When neutral N_i in α-MnTe (P63/mmc) (36-atom cell, Mn-rich) is calculated with DFT (r2SCAN) (remark: doubtful: it includes the strain energy of another functional's geometry), the defect formation energy is 2.57 eV.
When neutral As_Sb in CuPt-type GaAs0.5Sb0.5 (28-atom cell, from the pure elements) is calculated with PET-MAD-S 1.6 (machine-learned potential), the defect formation energy is -0.47 eV.
We ran DFT-PBE on a neutral Ga vacancy in GaP (R-3m) (28-atom cell, Ga-rich) and found that its defect formation energy is 2.77 eV.
We ran MACE-MPA-0 (machine-learned potential) on neutral V_B in calcite-type InBO3 (40-atom cell, from the pure elements) and found that its defect formation energy is 10.05 eV.
When neutral V_O (5-fold site) in tetragonal Ba2HgZnO4 (P4/mmm) (under +2% of biaxial strain in the (001) plane (on the ordered crystal's own axes), 32-atom cell, from the pure elements) is calculated with MACE-MPA-0 (machine-learned potential), the defect formation energy is 2.13 eV.
We ran DFT-PBEsol on neutral V_Se (site 2 of 2) in orthorhombic Cd4HgSe2Te3 (Imm2) (30-atom cell, from the pure elements) and found that its defect formation energy is 2.54 eV.
We ran PET-OMat-S (machine-learned potential) on neutral V_S in trigonal WMoSSe3 (P3m1) (24-atom cell, from the pure elements) (remark: doubtful: it includes the strain energy of another functional's geometry) and found that its defect formation energy is 3.23 eV.
We ran MACE-MPA-0 (machine-learned potential) on neutral Al_Ga in tetragonal ordered Al0.5Ga0.5F3 (P4/mmm) (32-atom cell, from the pure elements) and found that its defect formation energy is -3.79 eV.
When a neutral P-on-Br antisite in Zn2PBr (R3m) (28-atom cell, from the pure elements) is calculated with PBEsol+D3(BJ) (remark: doubtful: it includes the strain energy of another functional's geometry), the defect formation energy is 1.49 eV.
We ran AM05 on neutral C_Si (site 2 of 4) in monoclinic CSi4 (C2/m) (30-atom cell, Si-rich) (remark: doubtful: it includes the strain energy of another functional's geometry) and found that its defect formation energy is -0.85 eV.
When neutral Ge_Co in rhombohedral CoNiGe4 (R-3m) (24-atom cell, from the pure elements) is calculated with DFT-PBEsol, the defect formation energy is 2.19 eV.
We ran DFT-PBEsol on a neutral Si vacancy in tetragonal SiS2 (I-42d) (24-atom cell, Si-rich) and found that its defect formation energy is 4.55 eV.